Simulation summary

| Compound | Case | Method | Remark | Result |
|---|---|---|---|---|
| pristine (001) facet of C54-type TiSi2 | surface Si atom (bonded to 2 Si and 4 Ti, and to N of the adsorbate; level with the adsorbate-free surface's top heavy atom) beside intact adsorbed pyridine, coverage = 0.64/nm2 | r2SCAN ΔSCF on r2SCAN+rVV10 geometries | its lab check passed, but had no case like this; the thin slab distorts; the surface is metastable, as it has a lower form | Si 2p3/2 binding energy (referenced to the Fermi level, calibrated to one measured line) 99.57 eV; Si 2p3/2 core-level shift with respect to the substrate line 0.60 eV; initial-state component of the Si 2p3/2 binding energy shift with respect to the substrate line 0.61 eV; final-state term of ΔEB(Si 2p3/2) relative to the substrate peak -0.01 eV |
| β-Si3N4(0001) (6.0 NH2/nm², 6.0 NH/nm²) | surface Si atom (bonded to 3 N, and to N of the adsorbate; 1.4 Å below the adsorbate-free surface's top heavy atom) beside reacted NH (turned into H3N2 (with NH2 from the slab, on Si)), coverage = 0.67/nm2 | PBEsol ΔSCF on r2SCAN+rVV10 geometries | its lab check passed, but had no case like this; other products may be lower | EB(Si 2p3/2) (adsorbate-free surface E_vac = 0, calibrated to one experimental line) 104.60 eV; Si 2p3/2 core-level shift with respect to the substrate line 0.05 eV |
| Si-terminated bare CoSi2(111) surface (outermost trilayer Si-Co-Si) | surface Si atom (bonded to 3 Co and 2 Si, and to O of the adsorbate; level with the adsorbate-free surface's top heavy atom) beside reacted EtCOOH (split into C3H5O (on Co and Si) and OH (on Si)), coverage = 0.91/nm2 | r2SCAN ΔSCF on r2SCAN+rVV10 geometries | its lab check passed, but had no case like this; other products may be lower | Si 2p3/2 binding energy (referenced to the Fermi level, calibrated to one measured line) 99.67 eV; Si 2p3/2 core-level shift with respect to the substrate line 0.29 eV; initial-state component of the Si 2p3/2 binding energy shift with respect to the substrate line 0.14 eV; final-state term of ΔEB(Si 2p3/2) relative to the substrate peak 0.15 eV |
| bare Si(100) p(2×2) surface with tilted dimers | surface Si atom (bonded to 3 Si, and to Ga of the adsorbate; 0.1 Å below the adsorbate-free surface's top heavy atom) beside reacted GaCl3 (split into Ga (on Si) and 3 × Cl (on Si)), coverage = 0.85/nm2 | PBEsol ΔSCF on r2SCAN+rVV10 geometries | its lab check passed, but had no case like this; other products may be lower | EB(Si 2p3/2) (adsorbate-free surface E_vac = 0, calibrated to one experimental line) 103.96 eV; Si 2p3/2 core-level shift with respect to the substrate line -0.38 eV |
| bare NiSi(010), in the setting Pnma, whose b is the shortest axis | surface Si atom (bonded to 4 Ni and Si, and to Sn of the adsorbate; level with the adsorbate-free surface's top heavy atom) beside intact adsorbed SnCl4, coverage 0.89 per nm² | PBEsol ΔSCF on r2SCAN+rVV10 geometries | its lab check passed, but had no case like this; the thin slab distorts; the surface is metastable, as it has a lower form; partly dissociated, with a bond stretched by over 18%; at best metastable, as a reacted form is lower | Si 2p3/2 binding energy (referenced to the Fermi level, calibrated to one measured line) 99.64 eV; Si 2p3/2 core-level shift with respect to the substrate line -0.12 eV |
| adsorbate-free (100) surface of Si0.5Ge0.5 with p(2×2)-ordered tilted dimers | surface Si atom (bonded to 3 Ge, and to C of the adsorbate; 0.4 Å below the adsorbate-free surface's top heavy atom) beside reacted AlMe3 (split into C2H6Al (on Ge and Si) and CH3 (on Si)), coverage = 0.82/nm2 | HSE06 ΔSCF on r2SCAN+rVV10 geometries | its lab check passed, but had no case like this; one random arrangement of the alloy; other products may be lower | EB(Si 2p3/2) (adsorbate-free surface E_vac = 0, calibrated to one experimental line) 104.37 eV; Si 2p3/2 core-level shift with respect to the substrate line 0.14 eV |
| bare (100) face of TiN | Si atom (bonded to O and 3 C) of intact adsorbed SiMe3(OMe), coverage = 0.86/nm2 | r2SCAN ΔSCF on r2SCAN+rVV10 geometries | its lab check passed, but had no case like this; the hole is probably overscreened in this small cell | Si 2p3/2 binding energy (referenced to the Fermi level, calibrated to one measured line) 102.92 eV |
| am-InGaZnO4 with a surface OH concentration of 6.9 per nm² | Si atom (in SiH3; bonded to 3 H, and to O of the surface) of the adsorbed product of the step O-H* + SiH3(NiPr2) → O-SiH3* + HNiPr2, coverage = 0.86/nm2 | r2SCAN ΔSCF on r2SCAN+rVV10 geometries | its lab check passed, but had no case like this; one small patch, and a learned potential made the glass; the surface is metastable, as it has a lower form; the product may have lower forms | EB(Si 2p3/2) (adsorbate-free surface E_vac = 0, calibrated to one experimental line) 106.03 eV |
| am-SiO2 with a surface OH concentration of 4.1 per nm² | Si atom (in SiH; bonded to H, and to 3 O of the surface) of the adsorbed product of the step O-H* + (O)2SiHCl* → (O)3SiH* + HCl (earlier: SiHCl3 binds at O-H and loses Cl as HCl, then the grafted group loses Cl as HCl to another O-H), coverage = 0.69/nm2 | r2SCAN ΔSCF on r2SCAN+rVV10 geometries | its lab check passed, but had no case like this; one small patch, and a learned potential made the glass; the surface is metastable, as it has a lower form; the product may have lower forms | EB(Si 2p3/2) (adsorbate-free surface E_vac = 0, calibrated to one experimental line) 108.73 eV; Si 2p3/2 core-level shift with respect to the substrate line -0.13 eV; initial-state component of the Si 2p3/2 binding energy shift with respect to the substrate line -0.30 eV; final-state term of ΔEB(Si 2p3/2) relative to the substrate peak 0.17 eV |
| bare (10-10) face of AlN | Si atom (bonded to 2 H and 2 Cl) of intact adsorbed SiH2Cl2, coverage = 1.08/nm2 | r2SCAN ΔSCF on r2SCAN+rVV10 geometries | its lab check passed, but had no case like this; at best metastable, as a reacted form is lower; less sure, as electrons probably drifted into a level that the hole pulls down | EB(Si 2p3/2) (adsorbate-free surface E_vac = 0, calibrated to one experimental line) 108.45 eV |
| O(2×2)/Ru(0001) surface with hcp-site O at 1/4 ML coverage | Si atom (in C6H18N3Si; bonded to 3 N, and to O of the surface) of reacted SiH(NMe2)3 (split into C6H18N3Si (on O) and H (on Ru)), coverage = 0.99/nm2 | PBEsol ΔSCF on r2SCAN+rVV10 geometries | its lab check passed, but had no case like this; other products may be lower | Si 2p3/2 binding energy (referenced to the Fermi level, calibrated to one measured line) 101.59 eV |
| bare (10-10) face of GaN | Si atom (in C3H9Si; bonded to 3 C, and to N of the surface) of the adsorbed product of the step SiMe3(NMe2) → SiMe3* + NMe2*, coverage = 1.01/nm2 | HSE06 ΔSCF on r2SCAN+rVV10 geometries | its lab check passed, but had no case like this; the product may have lower forms | EB(Si 2p3/2) (adsorbate-free surface E_vac = 0, calibrated to one experimental line) 105.46 eV |
| clean (-111) face of HfO2 in the monoclinic phase | Si atom (in Cl4Si2; bonded to 2 Cl and Si, and to O of the surface; one of 2 alike) of reacted Si2Cl6 (split into Cl4Si2 (on Hf and O) and 2 × Cl (on Hf)), coverage = 0.76/nm2 | r2SCAN ΔSCF on r2SCAN+rVV10 geometries | its lab check passed, but had no case like this; other products may be lower | EB(Si 2p3/2) (adsorbate-free surface E_vac = 0, calibrated to one experimental line) 108.02 eV |